Simulation summary

Crystal, Case, Theory, Remark, Vertical level above valence band of GaAs (charge -1 to 0) [eV], Relaxation energy after the vertical transition (charge -1 to 0) [eV], Mass-weighted displacement ΔQ between the charge states (0/-1) [amu^½ Å]
As_Ga centre near the interface of HfO2-capped GaAs(110), "interface 2 (lower GaAs (110) vs HfO2), 4.9 Å into GaAs, site with 4 As bonds", hybrid DFT (HSE06), one site in one model; one charge is only metastable; this method missed its lab check; includes rebonding, 0.37, 1.20, 13.0